Crystal, Space group, Case, Functional, Remark, Result, expt.
Sr7Pd5Pt12, P-43m, "neutral Pd-site vacancy, μ_Pd at the Pd-rich limit", DFT-r2SCAN, -, formation enthalpy -0.13 eV, -
Hf11N12, R-3m, (0001) face, DFT-r2SCAN, -, surface energy γ 0.14 J/m², -
beta-gallium monosulfide, -, (0001) face, r2SCAN+rVV10, -, χ (semilocal DFT) 4.01 eV; depth of the valence band maximum below the vacuum level in semilocal DFT 5.85 eV, GaS (P63/mmc): ionisation energy = 6.5 eV
Mg2TlSn2As5, P1, (011) face, r2SCAN+rVV10, may be polar, surface energy γ 0.78 J/m², -
lithium nickel vanadate, Imma, -, DFT-r2SCAN, -, largest atom-resolved magnetic moment 1.61 μB; saturation magnetisation μ_0M_s 0.00 T; energy change from FM to the most stable non-FM ordering -7 meV per magnetic atom, -
LaN4, I41/amd, -, r2SCAN+rVV10, -, magnetization M 0.00 μB per atom, -
Li16O7(O2), I4/mmm, -, DFT-HSE06, -, atomic volume 8.3 Å³ per atom, -
TiAuGa2, P4/mmm, (212) face, DFT-r2SCAN, -, surface energy γ 1.35 J/m², -
PtAl7F24, C2/m, -, r2SCAN0, -, atomic volume 11.7 Å³ per atom, -
Ti4Mn2CoSn, R-3m, -, DFT-r2SCAN, -, atomic volume 15.5 Å³ per atom, -
Cs2SbOF5, Cm, (001) face, r2SCAN+rVV10, -, surface energy γ 0.23 J/m², -
CeBi8Fe7(BO3)16, P-1, -, r2SCAN+U, -, heat of formation -2.20 eV per atom, -
Zr2W3Os, R-3m, (01-12) face, DFT-r2SCAN, -, surface energy γ 3.11 J/m², -
KPd5, P6/mmm, -, DFT-r2SCAN, -, calculated bandgap 0.00 eV, -
B1 baria, -, "ion: H, by: interstitial, directions: 3", "r2SCAN (on a learned potential's structures, which DFT didn't relax again where its forces were small, with any size correction from that potential's own relaxations)", -, hydrogen interstitial migration energy for three-dimensional diffusion 0.72 eV, -
Mg2CdTeSe2, Cmc21, -, "derived from HSE06, and from the study of self-trapping (r2SCAN+rVV10, with the carrier's self-interaction removed), with any spin-orbit correction", -, "calculated conduction band minimum relative to the small hole polaron level, with any spin-orbit correction to Eg 1.88 eV", -